Relaxed structures from a DFT study of these cases:
- C on O's site with added H near the interface of amorphous Al2O3 on bixbyite In2O3(001)
- C on O's site near the interface of amorphous Al2O3 on bixbyite In2O3(001)

They can include metastable forms and reference structures, such as a clean host or a free molecule. Learned potentials proposed many of the starting structures, and made any amorphous part.

A periodic cell (Al44CIn48O137, charge +3, net moment 1 μB), relaxed in r2SCAN:
230
Lattice="10.1571 0 0 0 10.1571 0 0 0 26.5713" pbc="T T T"
O 6.578 3.996 0.131
O 2 4.537 0.228
O 3.891 9.416 0.328
In 0.096 4.984 0.91
In 2.683 7.707 0.859
In 0.227 9.765 1.014
In 7.91 2.663 1.091
In 5.291 5.365 1.134
In 7.587 7.711 1.075
In 5.3 0.537 1.215
In 2.743 2.783 1.169
O 9.331 1.187 2.053
O 1.182 6.377 2.114
O 6.322 9.069 2.097
O 4.229 4.008 2.293
O 3.995 6.753 2.276
O 8.829 4.116 2.432
O 9.07 8.601 2.437
O 1.728 9.092 2.382
O 6.771 6.285 2.455
O 3.701 1.293 2.551
O 6.535 1.703 2.623
O 1.492 3.539 2.712
In 2.66 5.219 3.233
In 7.844 0.073 3.252
In 10.01 2.627 3.555
In 0.488 7.715 3.586
In 5.518 7.73 3.555
In 4.955 2.617 3.741
In 2.678 0.065 3.91
In 7.857 5.224 3.935
O 4.03 8.663 4.737
O 8.777 1.221 4.81
O 1.32 1.589 4.75
O 6.498 3.691 4.759
O 9.14 6.771 4.788
O 6.808 9.184 4.821
O 1.77 6.268 4.86
O 3.714 4.073 5.046
O 9.294 3.994 5.213
O 6.359 6.479 5.153
O 1.267 9.033 5.194
O 4.085 1.306 5.314
In 2.553 2.637 6.043
In 0.134 0.424 6.148
In 7.86 2.667 6.074
In 5.315 4.978 6.086
In 2.695 7.686 6.147
In 7.782 7.774 6.136
In 5.243 9.913 6.14
In 0.182 5.552 6.184
O 6.438 1.327 7.081
O 1.392 4.019 7.236
O 9.187 9.093 7.169
O 4.101 6.248 7.264
O 6.831 4.215 7.437
O 1.701 1.274 7.538
O 8.738 6.348 7.533
O 3.621 9.094 7.513
O 9.103 1.722 7.632
O 1.317 6.816 7.631
O 6.398 8.722 7.588
In 7.765 0.095 8.376
In 6.085 2.707 8.644
In 2.565 5.347 8.558
C 3.893 3.213 8.733
In 4.866 7.791 8.738
In 0.459 2.707 8.769
In 9.903 7.76 8.755
In 2.48 10.143 8.975
In 7.761 5.319 9.096
O 3.669 2.343 9.54
O 6.677 1.21 9.95
O 9.041 3.653 9.852
O 6.384 6.853 9.863
O 1.266 8.699 9.907
O 8.702 9.219 9.945
O 3.603 6.514 9.994
O 1.583 4.171 10.063
O 1.303 1.34 10.328
O 6.371 4.084 10.274
O 9.151 6.454 10.341
O 4.011 9.401 10.262
In 7.78 2.741 11.341
In 5.222 5.628 11.314
In 7.712 7.798 11.337
In 0.088 10.007 11.338
In 0.056 4.941 11.381
In 2.671 7.901 11.37
In 5.195 0.497 11.454
In 2.464 2.718 11.532
O 4.053 4.05 12.12
O 6.272 9.116 12.274
O 9.166 1.4 12.372
O 1.209 6.492 12.352
O 6.389 1.839 12.622
O 6.776 6.357 12.627
O 8.699 4.145 12.682
O 4.021 6.917 12.691
O 9.085 8.781 12.666
O 1.67 9.265 12.663
O 3.602 1.347 12.757
O 1.258 3.739 12.863
In 2.695 5.348 13.426
In 7.678 0.139 13.481
In 4.91 2.801 13.873
In 0.396 7.761 13.872
In 9.919 2.765 14.025
In 5.487 7.748 14.007
In 7.844 5.346 14.225
In 2.51 0.114 14.337
O 3.796 4.29 14.802
O 8.899 7.017 14.906
O 6.961 8.976 14.905
O 4.139 9.106 14.976
O 5.785 1.274 15.144
O 1.04 1.483 15.113
O 6.691 3.6 15.084
O 8.654 1.17 15.196
O 2.117 6.362 15.249
O 6.057 6.145 15.289
O 9.318 4.219 15.406
O 1.072 8.998 15.428
Al 7.218 2.032 15.801
Al 7.998 8.118 15.98
Al 4.759 0.201 16.072
Al 10.131 0.218 16.139
O 3.32 1.223 16.252
Al 6.027 4.742 16.314
Al 3.087 4.957 16.316
O 1.609 3.936 16.446
Al 1.728 7.311 16.736
Al 1.9 2.156 16.792
Al 0.052 4.802 16.807
O 9.119 9.104 16.943
O 4.616 4.081 17.14
O 0.163 6.535 17.255
O 7.482 4.88 17.4
O 7.045 7.619 17.353
O 7.298 2.109 17.546
O 5.635 9.976 17.512
O 0.607 1.132 17.566
O 3.018 6.223 17.609
O 1.444 8.579 17.988
O 9.788 3.976 18.408
Al 7.484 6.316 18.415
Al 9.844 8.15 18.367
O 2.417 2.837 18.523
Al 8.021 3.475 18.466
Al 5.869 8.415 18.492
Al 4.146 3.233 18.62
Al 6.51 0.868 18.71
O 4.176 8.208 18.931
O 5.963 6.517 19.247
Al 0.729 0.731 19.312
Al 3.774 6.415 19.326
Al 2.581 8.773 19.31
O 4.986 1.818 19.369
O 8.791 6.978 19.438
Al 1.101 3.601 19.51
O 6.825 9.434 19.566
O 9.736 9.532 19.633
O 6.89 3.94 19.709
O 4.206 4.594 19.714
O 2.428 0.297 19.78
O 7.701 1.481 19.995
O 2.178 7.262 20.111
O 0.28 2.193 20.237
Al 5.903 5.3 20.614
O 1.832 4.731 20.66
Al 8.215 9.884 20.659
Al 3.941 1.017 20.778
Al 6.512 2.581 20.921
O 4.376 6.355 21.199
Al 8.509 6.836 21.25
O 3.104 2.439 21.537
Al 3.637 4.231 21.518
Al 1.55 6.328 21.453
O 5.568 1.217 21.723
Al 9.346 2.302 21.684
O 7.26 5.731 21.698
O 5.451 3.936 21.788
O 7.858 8.419 21.788
O 3.74 9.487 21.764
O 9.149 0.559 22.038
O 10.003 6.174 21.964
O 7.809 3.002 22.076
Al 4.008 7.732 22.218
O 0.251 3.397 22.624
O 2.367 7.299 22.75
O 1.483 0.938 22.953
Al 1.936 2.803 22.951
Al 6.918 4.235 23.069
O 2.849 4.461 23.117
Al 2.933 10.14 23.187
Al 6.928 8.314 23.337
Al 0.001 0.043 23.39
Al 9.957 4.985 23.377
Al 5.722 1.179 23.471
O 5.213 7.759 23.526
O 0.123 8.53 23.915
O 6.89 10.023 23.985
O 4.099 0.909 24.119
O 8.422 4.69 24.123
O 6.177 2.72 24.153
O 6.095 5.378 24.153
O 7.947 7.374 24.4
O 0.888 5.832 24.521
Al 1.755 7.631 24.465
O 2.52 9.279 24.617
O 1.753 2.991 24.731
O 9.502 1.001 24.791
Al 4.867 6.397 24.888
Al 2.451 4.774 25.039
Al 7.491 5.791 25.217
Al 9.453 7.756 25.35
Al 7.925 0.328 25.367
O 3.155 6.771 25.35
Al 0.488 2.159 25.599
Al 5.353 3.225 25.614
O 4.241 4.609 25.623
Al 3.233 0.411 25.73
O 6.067 6.752 26.271
O 0.882 8.021 26.295
O 8.617 9.116 26.29
O 4.258 1.96 26.44
O 6.952 1.155 26.514
O 9.624 3.178 26.546
O 8.809 6.317 26.486
O 1.607 1.073 26.567

A periodic cell (Al44CIn48O137, charge +3, net moment 1 μB), relaxed in r2SCAN:
230
Lattice="10.1571 0 0 0 10.1571 0 0 0 26.5713" pbc="T T T"
O 1.569 1.09 0.035
O 6.55 4.027 0.122
O 1.947 4.449 0.309
O 3.87 9.454 0.309
In 0.028 5.068 0.797
In 2.669 7.772 0.841
In 0.188 9.781 1.03
In 7.888 2.697 1.068
In 5.266 5.398 1.121
In 7.529 7.746 1.073
In 5.274 0.571 1.186
In 2.714 2.758 1.263
O 9.306 1.223 2.067
O 1.143 6.361 2.086
O 6.265 9.097 2.101
O 4.206 4.032 2.259
O 3.98 6.816 2.261
O 8.856 4.163 2.402
O 9.027 8.631 2.434
O 1.697 9.1 2.394
O 3.667 1.296 2.531
O 6.735 6.312 2.456
O 6.511 1.748 2.576
In 7.766 0.092 3.238
O 1.667 3.447 3.205
In 2.679 5.33 3.204
In 9.902 2.658 3.577
In 0.444 7.699 3.572
In 5.486 7.764 3.597
In 4.973 2.665 3.717
In 2.66 0.074 3.933
In 7.816 5.234 3.93
O 8.613 1.274 4.791
O 1.17 1.462 4.85
O 6.49 3.701 4.786
O 9.071 6.806 4.775
O 3.989 8.705 4.778
O 6.743 9.215 4.836
O 1.724 6.306 4.854
O 3.801 4.296 4.955
O 4 1.411 5.212
O 9.203 4.005 5.215
O 6.326 6.481 5.152
O 1.201 9.005 5.189
In 2.328 3.001 5.472
In 10.047 0.291 6
In 7.785 2.703 6.196
In 5.346 4.991 6.171
In 0.091 5.608 6.173
In 2.653 7.733 6.187
In 7.682 7.766 6.18
In 5.176 10.03 6.173
O 1.25 4.007 7.069
O 6.412 1.347 7.184
O 4.095 6.351 7.227
O 9.105 9.042 7.178
O 9.296 1.644 7.545
O 8.681 6.33 7.535
O 3.538 9.252 7.534
O 6.702 4.112 7.563
O 1.299 6.793 7.621
O 6.324 8.755 7.596
O 3.004 2.177 7.667
C 3.688 3.1 8.031
In 7.752 0.098 8.421
In 2.606 5.311 8.46
In 0.427 2.811 8.732
In 9.941 7.746 8.787
In 4.867 7.767 8.779
In 5.749 2.625 8.897
In 7.743 5.269 9.12
In 2.781 0.08 9.222
O 9.072 3.675 9.847
O 1.67 4.125 9.945
O 6.421 6.825 9.859
O 1.359 8.722 9.885
O 8.751 9.174 9.925
O 6.892 1.232 9.986
O 4.082 1.693 10.037
O 3.625 6.381 9.971
O 1.287 1.345 10.07
O 6.4 4.059 10.345
O 9.201 6.418 10.332
O 4.157 9.107 10.36
In 5.267 5.612 11.338
In 7.748 7.779 11.336
In 0.146 9.991 11.287
In 2.694 2.682 11.368
In 7.833 2.713 11.353
In 0.131 4.896 11.352
In 2.695 7.804 11.363
In 5.218 0.507 11.453
O 4.134 4.043 12.168
O 9.265 1.38 12.342
O 6.327 9.121 12.267
O 1.244 6.437 12.357
O 6.829 6.35 12.631
O 9.137 8.769 12.639
O 1.712 9.24 12.633
O 6.46 1.815 12.662
O 1.362 3.64 12.718
O 8.778 4.127 12.675
O 4.053 6.873 12.709
O 3.625 1.324 12.856
In 2.734 5.28 13.422
In 7.733 0.127 13.461
In 4.942 2.767 13.892
In 0.429 7.748 13.85
In 10.014 2.752 13.978
In 5.518 7.754 13.997
In 7.893 5.324 14.215
In 2.549 0.102 14.319
O 3.837 4.276 14.83
O 8.936 7.007 14.899
O 6.999 8.976 14.896
O 4.164 9.087 15.003
O 1.079 1.466 15.12
O 6.734 3.595 15.089
O 8.696 1.159 15.182
O 5.809 1.274 15.189
O 2.13 6.335 15.242
O 6.105 6.15 15.282
O 9.381 4.2 15.378
O 1.109 8.969 15.429
Al 7.264 2.021 15.797
Al 8.021 8.104 15.97
Al 4.774 0.196 16.088
Al 10.155 0.211 16.13
O 3.343 1.21 16.301
Al 6.045 4.741 16.294
Al 3.106 4.966 16.318
O 1.641 3.928 16.461
Al 1.735 7.332 16.703
Al 1.922 2.144 16.797
Al 0.083 4.8 16.794
O 9.144 9.095 16.936
O 4.644 4.1 17.157
O 0.18 6.534 17.255
O 7.501 4.882 17.393
O 7.066 7.625 17.358
O 5.648 9.971 17.53
O 0.617 1.129 17.568
O 7.34 2.098 17.552
O 3.027 6.239 17.608
O 1.456 8.578 17.99
O 9.804 3.98 18.404
Al 7.496 6.315 18.411
Al 9.858 8.142 18.361
O 2.429 2.832 18.541
Al 8.036 3.487 18.454
Al 5.881 8.415 18.494
Al 4.157 3.236 18.614
Al 6.531 0.867 18.71
O 4.19 8.208 18.954
Al 0.732 0.73 19.309
Al 3.777 6.416 19.317
O 5.975 6.515 19.25
Al 2.589 8.775 19.306
O 5.007 1.83 19.379
O 8.801 6.97 19.448
Al 1.106 3.599 19.507
O 6.838 9.431 19.572
O 9.745 9.527 19.639
O 6.906 3.937 19.711
O 4.204 4.596 19.716
O 2.433 0.298 19.782
O 7.708 1.474 20.021
O 2.182 7.274 20.131
O 0.28 2.193 20.242
Al 5.9 5.292 20.603
O 1.823 4.732 20.673
Al 8.222 9.877 20.658
Al 3.93 1.024 20.77
Al 6.5 2.575 20.915
O 4.367 6.345 21.208
Al 8.498 6.832 21.254
O 3.093 2.443 21.54
Al 3.627 4.239 21.521
Al 1.533 6.33 21.453
O 5.548 1.217 21.726
Al 9.319 2.298 21.67
O 7.246 5.729 21.709
O 5.441 3.935 21.785
O 7.847 8.418 21.791
O 3.722 9.482 21.772
O 9.139 0.555 22.047
O 9.992 6.175 21.99
O 7.786 2.998 22.093
Al 3.979 7.728 22.206
O 0.226 3.387 22.639
O 2.348 7.283 22.776
Al 1.92 2.8 22.944
O 1.472 0.939 22.951
Al 6.889 4.248 23.06
O 2.838 4.448 23.134
Al 2.918 10.138 23.189
Al 6.892 8.336 23.32
Al 10.151 0.046 23.39
Al 9.937 4.974 23.388
Al 5.694 1.2 23.468
O 5.176 7.773 23.527
O 0.1 8.527 23.917
O 6.862 10.041 23.979
O 4.076 0.916 24.122
O 8.389 4.717 24.127
O 6.141 2.738 24.16
O 6.046 5.386 24.154
O 7.903 7.406 24.398
Al 1.729 7.639 24.482
O 0.872 5.784 24.577
O 2.474 9.303 24.631
O 1.746 2.969 24.739
O 9.492 1.001 24.798
Al 4.823 6.424 24.881
Al 2.421 4.725 25.062
Al 7.443 5.822 25.196
Al 9.401 7.802 25.346
Al 7.898 0.353 25.351
O 3.122 6.806 25.397
Al 0.469 2.163 25.608
Al 5.314 3.253 25.613
O 4.194 4.636 25.643
Al 3.2 0.453 25.724
O 6.029 6.783 26.262
O 0.831 8.03 26.308
O 8.573 9.146 26.297
O 4.218 1.991 26.439
O 6.934 1.183 26.502
O 9.592 3.206 26.52
O 8.75 6.361 26.47

A periodic cell (Al44CIn48O137, charge +3, net moment 1 μB), relaxed in r2SCAN:
230
Lattice="10.1571 0 0 0 10.1571 0 0 0 26.5713" pbc="T T T"
O 6.567 3.999 0.132
O 1.989 4.547 0.221
O 3.878 9.418 0.325
In 0.088 4.976 0.928
In 2.668 7.71 0.862
In 0.212 9.775 1.015
In 7.896 2.665 1.097
In 5.275 5.368 1.132
In 7.574 7.712 1.076
In 5.282 0.541 1.214
In 2.725 2.789 1.159
O 9.317 1.193 2.067
O 1.169 6.381 2.12
O 6.305 9.072 2.098
O 4.208 4.01 2.283
O 3.977 6.753 2.278
O 8.803 4.118 2.442
O 9.049 8.609 2.437
O 1.71 9.1 2.38
O 3.673 1.302 2.539
O 6.75 6.29 2.46
O 6.511 1.709 2.624
O 1.453 3.556 2.684
In 2.643 5.212 3.242
In 7.822 0.081 3.252
In 9.994 2.64 3.572
In 0.465 7.719 3.579
In 5.493 7.736 3.553
In 4.922 2.622 3.737
In 2.648 0.087 3.909
In 7.826 5.226 3.941
O 4.005 8.668 4.734
O 8.739 1.238 4.817
O 1.309 1.623 4.772
O 6.465 3.693 4.769
O 9.11 6.779 4.785
O 6.783 9.194 4.824
O 1.743 6.272 4.865
O 3.678 4.072 5.029
O 9.255 4.001 5.226
O 6.321 6.486 5.163
O 1.231 9.045 5.176
O 4.063 1.29 5.292
In 0.086 0.428 6.13
In 2.566 2.625 6.113
In 7.812 2.677 6.095
In 5.275 4.973 6.082
In 2.664 7.707 6.127
In 7.751 7.781 6.135
In 5.222 9.924 6.142
In 0.15 5.561 6.177
O 6.366 1.365 7.122
O 9.136 9.115 7.168
O 1.359 4.049 7.261
O 4.059 6.221 7.283
O 1.564 1.197 7.531
O 6.8 4.251 7.459
O 8.721 6.367 7.533
O 3.599 9.083 7.51
O 1.277 6.871 7.615
O 6.371 8.735 7.593
O 9.025 1.757 7.658
C 3.866 2.726 8.25
In 7.723 0.123 8.384
In 2.494 5.42 8.546
In 6.074 2.778 8.714
In 4.853 7.793 8.744
In 9.866 7.797 8.75
In 0.447 2.683 8.758
In 2.439 10.111 8.964
In 7.777 5.337 9.103
O 3.659 1.988 9.187
O 9.09 3.671 9.879
O 6.381 6.86 9.867
O 1.244 8.684 9.931
O 6.67 1.24 9.973
O 1.687 4.128 10.021
O 3.593 6.503 9.994
O 8.682 9.24 9.951
O 1.312 1.341 10.342
O 6.422 4.108 10.32
O 9.171 6.458 10.342
O 4.003 9.374 10.266
In 5.231 5.635 11.317
In 7.72 7.797 11.344
In 0.092 10.007 11.35
In 5.202 0.482 11.449
In 7.805 2.741 11.365
In 0.091 4.925 11.361
In 2.679 7.901 11.378
In 2.518 2.702 11.494
O 4.084 4.028 12.098
O 1.219 6.478 12.346
O 6.277 9.108 12.28
O 9.178 1.397 12.385
O 6.406 1.827 12.633
O 6.786 6.355 12.632
O 3.62 1.333 12.748
O 8.731 4.15 12.688
O 4.028 6.902 12.694
O 9.093 8.777 12.672
O 1.675 9.255 12.674
O 1.286 3.716 12.822
In 2.7 5.331 13.417
In 7.682 0.135 13.489
In 4.927 2.787 13.873
In 0.404 7.749 13.872
In 9.945 2.766 14.02
In 5.495 7.74 14.011
In 7.856 5.339 14.225
In 2.518 0.106 14.341
O 3.798 4.274 14.789
O 8.906 7.012 14.907
O 6.967 8.969 14.91
O 4.148 9.099 14.976
O 1.051 1.476 15.111
O 6.703 3.594 15.085
O 8.666 1.163 15.201
O 5.796 1.266 15.151
O 2.122 6.355 15.239
O 6.061 6.135 15.287
O 9.331 4.211 15.405
O 1.08 8.988 15.431
Al 7.232 2.026 15.804
Al 8.006 8.112 15.983
Al 4.768 0.193 16.075
Al 10.136 0.212 16.139
O 3.328 1.216 16.251
Al 6.039 4.735 16.316
Al 3.094 4.952 16.308
O 1.618 3.929 16.441
Al 1.732 7.309 16.729
Al 1.909 2.15 16.793
Al 0.06 4.795 16.808
O 9.126 9.098 16.945
O 4.62 4.076 17.133
O 0.17 6.529 17.252
O 7.491 4.874 17.401
O 7.05 7.612 17.354
O 7.304 2.105 17.548
O 5.639 9.968 17.516
O 0.614 1.127 17.564
O 3.022 6.219 17.601
O 1.45 8.574 17.986
O 9.794 3.971 18.407
Al 7.493 6.31 18.417
Al 9.851 8.145 18.369
O 2.422 2.833 18.52
Al 8.027 3.469 18.471
Al 5.874 8.406 18.497
Al 4.151 3.232 18.616
Al 6.513 0.864 18.712
O 4.179 8.2 18.931
Al 0.732 0.727 19.312
Al 3.767 6.41 19.324
O 5.974 6.518 19.251
Al 2.585 8.771 19.309
O 4.989 1.816 19.366
O 8.799 6.975 19.439
Al 1.106 3.596 19.51
O 6.829 9.431 19.568
O 9.74 9.529 19.634
O 6.893 3.939 19.709
O 4.209 4.594 19.708
O 2.431 0.295 19.776
O 7.703 1.481 19.995
O 2.175 7.259 20.106
O 0.282 2.189 20.235
Al 5.904 5.3 20.614
O 1.835 4.731 20.654
Al 8.217 9.88 20.661
Al 3.941 1.016 20.777
Al 6.511 2.58 20.921
O 4.372 6.353 21.196
Al 8.509 6.834 21.251
O 3.102 2.439 21.534
Al 3.636 4.23 21.516
Al 1.549 6.326 21.452
O 5.566 1.216 21.722
Al 9.343 2.3 21.681
O 7.26 5.729 21.7
O 5.449 3.936 21.786
O 7.858 8.417 21.789
O 3.738 9.486 21.761
O 9.147 0.558 22.038
O 10.003 6.171 21.961
O 7.806 3.001 22.077
Al 4.006 7.731 22.217
O 0.247 3.4 22.617
O 2.363 7.302 22.746
Al 1.931 2.805 22.95
O 1.478 0.94 22.952
Al 6.916 4.233 23.072
O 2.844 4.463 23.112
Al 2.927 10.14 23.183
Al 6.926 8.312 23.338
Al 10.154 0.043 23.392
Al 9.952 4.985 23.376
Al 5.716 1.178 23.471
O 5.21 7.757 23.523
O 0.115 8.531 23.916
O 6.884 10.021 23.985
O 4.092 0.909 24.115
O 8.42 4.688 24.125
O 6.172 2.72 24.153
O 6.092 5.376 24.155
O 7.942 7.371 24.403
O 0.882 5.838 24.515
Al 1.748 7.633 24.463
O 2.512 9.281 24.613
O 1.74 2.997 24.728
O 9.492 1.004 24.789
Al 4.861 6.395 24.887
Al 2.442 4.782 25.036
Al 7.487 5.788 25.222
O 3.149 6.773 25.346
Al 7.916 0.329 25.368
Al 9.447 7.755 25.354
Al 0.476 2.164 25.596
Al 5.344 3.227 25.612
O 4.232 4.611 25.618
Al 3.222 0.412 25.727
O 6.058 6.753 26.271
O 0.875 8.025 26.295
O 8.609 9.118 26.291
O 4.247 1.962 26.434
O 6.943 1.155 26.517
O 8.801 6.317 26.493
O 1.594 1.077 26.561
O 9.613 3.177 26.552

A periodic cell (Al44CIn48O137, charge +3, net moment 1 μB), relaxed in r2SCAN:
230
Lattice="10.1571 0 0 0 10.1571 0 0 0 26.5713" pbc="T T T"
O 1.601 1.178 0.003
O 6.532 4.068 0.098
O 3.89 9.513 0.324
O 1.947 4.484 0.372
In 0.016 5.107 0.842
In 2.691 7.842 0.867
In 7.905 2.733 1.039
In 0.2 9.834 1.013
In 7.54 7.797 1.067
In 5.306 0.619 1.18
In 5.313 5.45 1.154
In 2.719 2.767 1.278
O 9.331 1.266 2.062
O 1.147 6.417 2.095
O 6.279 9.136 2.104
O 4.225 4.058 2.201
O 4.001 6.859 2.269
O 8.857 4.185 2.413
O 9.042 8.676 2.431
O 1.706 9.166 2.4
O 3.694 1.33 2.549
O 6.767 6.356 2.468
O 6.542 1.79 2.562
In 7.788 0.128 3.24
O 1.675 3.485 3.19
In 2.688 5.371 3.173
In 9.924 2.683 3.591
In 0.449 7.751 3.578
In 5.506 7.801 3.606
In 5.001 2.71 3.694
In 7.828 5.261 3.947
In 2.672 0.129 3.956
O 8.645 1.3 4.794
O 6.517 3.723 4.783
O 3.838 4.376 4.83
O 9.08 6.833 4.776
O 3.996 8.738 4.779
O 6.765 9.232 4.831
O 1.218 1.537 4.894
O 1.725 6.333 4.856
O 4.07 1.454 5.228
O 9.225 4.024 5.24
O 6.32 6.502 5.166
O 1.216 9.054 5.187
In 2.382 3.106 5.476
In 10.08 0.337 6.023
In 7.788 2.716 6.208
In 5.326 4.991 6.153
In 0.095 5.636 6.179
In 2.658 7.753 6.181
In 7.691 7.782 6.187
In 5.2 10.019 6.176
O 1.321 4.067 7.125
O 6.436 1.334 7.168
O 4.043 6.28 7.25
O 9.11 9.071 7.177
C 3.618 2.587 7.516
O 8.66 6.322 7.534
O 9.309 1.673 7.552
O 6.632 4.089 7.564
O 1.257 6.863 7.607
O 6.33 8.744 7.601
O 3.562 9.194 7.555
O 2.735 1.784 7.727
In 7.745 0.113 8.428
In 2.506 5.404 8.498
In 0.448 2.793 8.761
In 4.858 7.759 8.783
In 9.896 7.761 8.799
In 5.623 2.597 8.855
In 7.71 5.242 9.111
In 2.754 0.049 9.257
O 9.062 3.667 9.841
O 1.693 4.116 9.932
O 6.4 6.803 9.856
O 1.333 8.704 9.904
O 8.72 9.177 9.936
O 6.838 1.237 9.962
O 3.603 6.382 9.981
O 1.255 1.33 10.14
O 4.06 1.678 10.054
O 6.343 4.027 10.303
O 9.176 6.404 10.324
O 4.143 9.085 10.379
In 7.785 2.693 11.329
In 5.244 5.581 11.337
In 7.723 7.763 11.339
In 0.122 9.982 11.314
In 2.682 2.651 11.386
In 0.1 4.877 11.353
In 2.679 7.794 11.389
In 5.202 0.495 11.455
O 4.114 4.019 12.171
O 9.213 1.361 12.347
O 6.306 9.102 12.273
O 1.221 6.414 12.357
O 8.735 4.102 12.648
O 6.804 6.326 12.617
O 9.114 8.749 12.643
O 6.434 1.799 12.67
O 1.324 3.617 12.699
O 4.035 6.843 12.712
O 1.687 9.214 12.654
O 3.61 1.288 12.867
In 2.711 5.25 13.415
In 7.7 0.106 13.478
In 4.917 2.72 13.922
In 0.402 7.724 13.854
In 9.986 2.712 13.961
In 5.507 7.723 13.999
In 7.861 5.293 14.196
In 2.55 0.059 14.336
O 3.766 4.202 14.819
O 8.903 6.98 14.878
O 6.986 8.942 14.911
O 4.156 9.03 15.011
O 1.059 1.418 15.099
O 6.708 3.558 15.105
O 8.681 1.131 15.193
O 5.804 1.213 15.208
O 2.13 6.298 15.245
O 9.347 4.171 15.337
O 6.08 6.11 15.265
O 1.1 8.919 15.45
Al 7.245 1.987 15.807
Al 8.015 8.07 15.986
Al 4.775 0.122 16.112
Al 10.142 0.177 16.127
O 3.339 1.158 16.261
Al 6.048 4.728 16.307
Al 3.058 4.915 16.308
O 1.592 3.872 16.428
Al 1.686 7.285 16.705
Al 1.92 2.097 16.759
Al 0.045 4.766 16.752
O 9.141 9.068 16.947
O 4.628 4.082 17.122
O 0.113 6.502 17.208
O 7.492 4.858 17.407
O 7.072 7.58 17.372
O 0.631 1.085 17.554
O 7.306 2.051 17.562
O 2.871 6.123 17.647
O 5.586 9.883 17.591
O 1.467 8.5 18.035
O 9.774 3.926 18.344
Al 8.014 3.444 18.447
Al 7.6 6.302 18.427
Al 9.869 8.134 18.389
O 2.454 2.783 18.484
Al 4.175 3.203 18.576
Al 5.868 8.292 18.587
Al 6.513 0.806 18.724
O 4.15 8.012 18.991
Al 0.756 0.711 19.298
O 5.013 1.812 19.379
Al 1.102 3.583 19.389
Al 3.437 6.261 19.395
O 6.196 6.582 19.398
Al 2.596 8.72 19.367
O 8.908 6.943 19.472
O 6.827 9.402 19.607
O 9.751 9.533 19.631
O 6.93 3.916 19.728
O 4.282 4.576 19.661
O 2.458 0.273 19.774
O 7.722 1.454 20.03
O 0.308 2.194 20.209
O 2.127 7.304 20.304
O 1.881 4.825 20.355
Al 5.942 5.31 20.603
Al 8.239 9.842 20.662
Al 3.933 1.021 20.768
Al 6.497 2.565 20.913
O 4.302 6.271 21.223
Al 8.57 6.786 21.273
Al 3.674 4.25 21.427
O 3.108 2.477 21.53
Al 9.282 2.28 21.601
Al 1.658 6.159 21.642
O 5.541 1.221 21.726
O 5.445 3.943 21.79
O 7.301 5.687 21.752
O 7.901 8.38 21.799
O 3.734 9.497 21.777
O 9.165 0.545 22.032
O 10.054 6.119 22.043
O 7.766 2.959 22.11
Al 3.975 7.727 22.18
O 0.165 3.374 22.592
Al 1.865 2.864 22.85
O 2.542 4.671 22.782
O 2.393 7.341 22.875
O 1.499 0.982 22.964
Al 6.917 4.252 23.061
Al 2.938 -0.001 23.201
Al 6.921 8.322 23.311
Al 0.018 0.079 23.386
Al 9.943 4.951 23.427
Al 5.723 1.206 23.463
O 5.196 7.764 23.495
O 0.113 8.567 23.94
O 6.891 10.042 23.967
O 4.109 0.93 24.127
O 6.154 2.745 24.162
O 8.401 4.693 24.172
O 6.065 5.39 24.162
O 7.919 7.4 24.412
Al 1.745 7.717 24.526
O 0.838 5.825 24.649
O 1.749 3.119 24.66
O 2.479 9.368 24.67
O 9.52 1.048 24.792
Al 4.816 6.428 24.86
Al 2.347 4.839 25.193
Al 7.449 5.82 25.212
Al 7.926 0.379 25.332
Al 9.415 7.81 25.349
O 4.131 4.646 25.477
O 3.116 6.84 25.462
Al 0.501 2.239 25.561
Al 5.292 3.305 25.571
Al 3.234 0.508 25.726
O 6.013 6.801 26.26
O 0.842 8.081 26.331
O 8.589 9.171 26.286
O 4.234 2.041 26.438
O 6.97 1.202 26.497
O 9.623 3.253 26.513
O 8.745 6.387 26.499
